When AlGaIn2O6 (space group Cm, no. 8) is calculated with PBEsol, the lattice constant a is 12.27 Å, the lattice constant b is 3.200 Å, the lattice constant c is 5.952 Å, the density is 6.042 g/cm³, the mean distance to the nearest neighbour is 1.916 Å and the β of the conventional cell is 96.64 °.

When CaCuOS (space group Pmmm, no. 47) (at a pressure of 15 GPa) is calculated with PBEsol (remark: doubtful), the density of states within about 0.2 eV of the Fermi level is 0.232 states/eV per atom.

We ran r2SCAN on NiAs-type nickel bismuthide (uniaxially strained by +1% along [0001]) and found that its lattice constant a is 4.107 Å, its lattice constant c is 5.284 Å, its density is 11.52 g/cm³, its mean distance to the nearest neighbour is 2.678 Å, its shortest distance from Ni to its first shell of neighbours is 2.642 Å and its longest distance from Ni to its first shell of neighbours is 2.714 Å. In the lab, unstrained NiBi (NiAs type (B8), P63/mmc) shows a = 4.08, c = 5.36 Å.

We ran GFN1-xTB (tight binding) on C5Si4Sn (space group I-4m2, no. 119) and found that its mean electron effective mass is 0.44 electron masses.